{"compound": "CaPd4Au3", "space_group": "Pmma", "method": "DFT-r2SCAN", "formation energy per atom [eV atom⁻¹]": -0.36}
{"compound": "La2AuZn3", "space_group": "Fmmm", "method": "DFT-r2SCAN", "formation energy per atom [eV atom⁻¹]": -0.55}
{"compound": "Fe7RhSe16", "space_group": "R-3", "method": "DFT-r2SCAN", "formation energy per atom [eV atom⁻¹]": -0.29}
{"compound": "pyrite-type CdS2", "method": "DFT-r2SCAN", "formation energy per atom [eV atom⁻¹]": -0.49}
{"compound": "TiSn2O4", "space_group": "P4_2/mbc", "method": "r²SCANh", "formation energy per atom [eV atom⁻¹]": -2.20}
{"compound": "Bi4Ti3O12", "space_group": "I4/mmm", "method": "r²SCAN+rVV10", "formation energy per atom [eV atom⁻¹]": -2.31}
{"compound": "Ga24WB7N32", "space_group": "P1", "method": "DFT-r2SCAN", "formation energy per atom [eV atom⁻¹]": -0.54}
{"compound": "MgNiSb2", "space_group": "P-3m1", "method": "DFT-r2SCAN", "formation energy per atom [eV atom⁻¹]": -0.27}
{"compound": "Al7W8TcO32", "space_group": "Cm", "method": "r²SCAN+U", "formation energy per atom [eV atom⁻¹]": -2.56}
{"compound": "TiTaN", "space_group": "P2/m", "method": "DFT-r2SCAN", "formation energy per atom [eV atom⁻¹]": -1.26}
{"compound": "YZr2In", "space_group": "Cmcm", "method": "DFT-r2SCAN", "formation energy per atom [eV atom⁻¹]": -0.30}
{"compound": "face-centered cubic nickel", "method": "r²SCAN+rVV10", "formation energy per atom [eV atom⁻¹]": 0.00}
{"compound": "rock-salt CaTe", "space_group": "Fm-3m", "measured": "formation enthalpy -272.1 kJ/mol, or -1.41 eV/atom", "method": "r²SCAN+rVV10", "formation energy per atom [eV atom⁻¹]": -1.93}
{"compound": "Zn2TaN3", "space_group": "Cmc2_1", "method": "r²SCAN+rVV10", "formation energy per atom [eV atom⁻¹]": -0.72}
{"compound": "TlSrCl3", "space_group": "Cmcm", "method": "r²SCAN+rVV10", "formation energy per atom [eV atom⁻¹]": -2.21}
{"compound": "Ba2SrV2O8", "space_group": "R-3m", "method": "DFT-r2SCAN", "formation energy per atom [eV atom⁻¹]": -3.12}